{"compound": "NbCs₂Br₂I₄", "space_group": "C2/m", "method": "TM", "remark": "doubtful: it includes the strain energy of another functional's geometry", "ΔH_f [eV per atom]": -1.32}
{"compound": "ScHfZr2", "space_group": "Pnma", "method": "PBEsol", "ΔH_f [eV per atom]": -0.02}